Simulation summary

## ordered PtS₁.₅Se₀.₅ [#156]
LDA results
remark: doubtful
density of states within about 0.2 eV of the Fermi level: 0.128 states/eV per atom

## HfSnO4 [R-3m]
WC results
calculated smallest direct gap: 2.770 eV

## NbNiSi₂ [#47]
MACE-MPA-0 (machine-learned potential) results
remark: doubtful: it relaxed to a cell whose proportions differ from the given one's by over 8%
shear modulus (Hill average): 37.95 GPa
Young's modulus (Hill average): 107.0 GPa
Poisson's ratio (Hill average): 0.409
longitudinal speed of sound in a polycrystal: 6.165 km/s
transverse speed of sound in a polycrystal: 2.417 km/s
elastic Debye temperature: 344.4 K

## Si2GeSb4 [P21/m]
r²SCAN results
volume: 32.6 Å³/atom